Calculated properties

At the HSE06 (partly with r2SCAN force constants) + T-matrix and Boltzmann transport level, a substitutional N impurity at the O site in c-In2O3 (q = +3, spin moment 2 μB, N relaxed off-site, defect density 1e20 cm⁻³, without phonon-carrier scattering) (remark: the same calculation in r2SCAN missed its lab check on dopants that give free carriers; the defect's scattering is probably a little low; leaves out scattering by the defect's spin or reorientation; rough, as an atom is too loosely held to be harmonic) shows a lattice contribution to the thermal conductivity at 200 K of 11.6 W/m-K, a lattice contribution to the thermal conductivity at 400 K of 6.65 W/m-K and a lattice contribution to the thermal conductivity at 600 K of 4.95 W/m-K.
At the r2SCAN+rVV10 level, pseudomorphic Zn on Pd(111) (remark: this method missed its lab check on wetting; the program warned about an electronic state; the slab's magnetism may be an artefact) shows a formation energy per atom of monolayer 2 relative to the unstrained bulk metal of -0.09 eV, a formation energy per atom of monolayer 3 relative to the unstrained bulk metal of -0.02 eV and an energy of the substrate-capped first monolayer relative to the uncapped overlayer, per film atom of -0.46 eV.
According to r2SCAN-D4//ωB97X-D3(BJ), the gas-phase electron-impact dissociative ionization MoH2F4 + e⁻ → H⁺ + MoHF4 + 2e⁻ (remark: not checked against measurements) has a thermodynamic energy threshold E_thr at 0 K of 15.32 eV.
At the r2SCAN+rVV10 level, the band of the skeletal bend at CH bonded to two C (mixed with the skeletal bend at C bonded to three C; one mode per cell) at the reacting site after the step O-H* + Hf(MeCp)2Me(OMe) → O-Hf(MeCp)2(OMe)* + CH4 on α-Al2O3(0001) (hydroxylated, bridging OH: 15.3 nm⁻²) (1.4 nm² supercell) (remark: not checked against measurements; the product may have lower forms) shows a surface-normal component of the infrared intensity per cell of 2.4 km/mol.